Crystal  System  Functional  Remark  Height above the sheet's mid-plane [Å]  Bader charge of Ru [e]  Hirshfeld moment of Ru [μB]  Net spin moment [μB]  Shortest Ru-B distance [Å]  Shortest Ru-N distance [Å]
Ru single atom on free-standing 1L h-BN with a 5-7-7-5 Stone-Wales defect  at the minimum-energy position  r²SCAN+rVV10  the atom heals the defect  1.80  0.23  1.86  2  2.29  2.35